Simulation summary

DFT-r2SCAN gives ZnBe2O3 in Cmc2_1 a density ρ of 4.44 g/cm3, a signed distance to the hull of all other phases (positive above) of 21 meV/atom and a cohesive energy (E_coh) of 5.44 eV atom⁻¹.

DFT-r2SCAN gives TiNbO3N in Imm2 a density ρ of 4.58 g/cm3 and a cohesive energy (E_coh) of 6.66 eV atom⁻¹.

Experimentally, ZrGeTe (P4/nmm) has a density of 7.51 g/cm³ (tetragonal, directly measured, not X-ray). DFT-r2SCAN gives ZrGeTe in P4/nmm a density ρ of 6.76 g/cm3, a signed distance to the hull of all other phases (positive above) of -49 meV/atom, a cohesive energy (E_coh) of 4.84 eV atom⁻¹ and a DOS(E_F) of 0.22 per eV per atom.

DFT-r2SCAN predicts that SrBrCl in Pnma has a density ρ of 4.06 g/cm3 and a cohesive energy (E_coh) of 4.13 eV atom⁻¹.

Experiment gives RhGe (Pnma) a density of 9.7 g/cm³ (calculated from X-ray cell). DFT-r2SCAN gives MnP-type RhGe a density ρ of 9.63 g/cm3, a signed distance to the hull of all other phases (positive above) of -59 meV/atom, a cohesive energy (E_coh) of 5.21 eV atom⁻¹ and a DOS(E_F) of 0.46 per eV per atom.

DFT-r2SCAN gives LuZn3Hf3F21 in C2/c a density ρ of 4.72 g/cm3, a signed distance to the hull of all other phases (positive above) of 37 meV/atom and a cohesive energy (E_coh) of 5.26 eV atom⁻¹.

r2SCAN+rVV10 gives LaOTe2 in Cmcm a density ρ of 6.38 g/cm3, a signed distance to the hull of all other phases (positive above) of 102 meV/atom, a cohesive energy (E_coh) of 5.01 eV atom⁻¹ and a DOS(E_F) of 0.19 per eV per atom.

In experiments on AgF (Fm-3m), the density is 7.076 g/cm³ (rock salt (B1)) and the cohesive energy is 136 kcal/mol (six-coordinate structure). r2SCAN+rVV10 predicts that rock-salt AgF in Fm-3m has a density ρ of 7.23 g/cm3, a signed distance to the hull of all other phases (positive above) of 30 meV/atom and a cohesive energy (E_coh) of 3.17 eV atom⁻¹.

r2SCAN+rVV10 predicts that InAl3As4 in R3m has a density ρ of 4.29 g/cm3, a signed distance to the hull of all other phases (positive above) of 20 meV/atom and a cohesive energy (E_coh) of 3.79 eV atom⁻¹.

DFT-r2SCAN predicts that ThAsH in P-6m2 has a density ρ of 8.99 g/cm3, a signed distance to the hull of all other phases (positive above) of -134 meV/atom and a cohesive energy (E_coh) of 4.98 eV atom⁻¹.

DFT-r2SCAN predicts that AgNpO4 in P2_1/c has a density ρ of 8.19 g/cm3, a signed distance to the hull of all other phases (positive above) of 40 meV/atom and a cohesive energy (E_coh) of 5.10 eV atom⁻¹.

DFT-r2SCAN predicts that CdGeN2 in Pna2_1 has a density ρ of 6.74 g/cm3, a signed distance to the hull of all other phases (positive above) of -7 meV/atom and a cohesive energy (E_coh) of 3.74 eV atom⁻¹.